DFT results

* RbCaPuCl6 (P-31c): r2SCAN+U ΔE_hull 19 meV atom⁻¹, density 3.09 g/cm3
* Na2CeThSe4 (P2/m): r2SCAN+rVV10 cell volume per atom 26.8 A^3/atom